Calculated properties

Mo3S3Se2Te (space group P3m1) (-0.8% uniaxial deformation along [1-100]) was studied in r²SCAN+D3(BJ), where its avg. transverse strain εT equals 0.192 %.
KNaPb2Br6 (space group R3) (+1.6% uniaxial strain along [1-100]) was studied in DFT-r2SCAN, where its avg. transverse strain εT equals -0.646 %.
Within DFT-r2SCAN, Li5PS (space group P4/mmm) (+0.8% uniaxial deformation along [001]) is found to have an avg. transverse strain εT of -0.192 %.
Within DFT-r2SCAN, Co4Si (space group I4/m) (-0.5% uniaxial deformation along [001]) is found to have an avg. transverse strain εT of 0.174 %.
Within DFT-r2SCAN, LaPdSn (space group P-62m) (+1.5% uniaxial strain along [11-20]) is found to have an avg. transverse strain εT of -0.434 %.
Al2As3Ga (space group I-4m2) (+2% uniaxial deformation along [001]) was studied in DFT-r2SCAN, where its avg. transverse strain εT equals -0.608 %.
GeIrTi (space group P-6m2) (-1.5% uniaxial deformation along [0001]) was studied in DFT-r2SCAN, where its avg. transverse strain εT equals 0.196 %.
Within DFT-HSE06, K2Se4TlV (space group I-42m) (-2% uniaxial deformation along [001]) is found to have an avg. transverse strain εT of 0.308 %.
Within DFT-r2SCAN, BaRh2Sn (space group R-3m) (+0.75% uniaxial deformation along [0001]) is found to have an avg. transverse strain εT of -0.083 %.
Within DFT-r2SCAN, CrHf2Mn3 (space group R-3m) (+0.75% uniaxial deformation along [1-100]) (remark: doubtful) is found to have an avg. transverse strain εT of -0.083 %.
Cl2LiRb (space group P4/nmm) (+2.4% uniaxial deformation along [001]) was studied in DFT-r2SCAN, where its avg. transverse strain εT equals -0.208 %.
Within DFT-r2SCAN, B8 BaO (+2.4% uniaxial deformation along [1-100]) is found to have an avg. transverse strain εT of -0.730 %.
Within DFT-r2SCAN, AgCuSc2Se4 (space group I-42m) (-0.75% uniaxial deformation along [001]) is found to have an avg. transverse strain εT of 0.300 %.
Within DFT-r2SCAN, trigonal BaSi2 (-2.4% uniaxial deformation along [0001]) is found to have an avg. transverse strain εT of 0.393 %.
Within DFT-r2SCAN, Hf3InZn2 (space group P4/mmm) (+0.5% uniaxial deformation along [001]) is found to have an avg. transverse strain εT of -0.191 %.
Within DFT-r2SCAN, γ-AlTi (-2% uniaxial deformation along [001]) is found to have an avg. transverse strain εT of 0.656 %.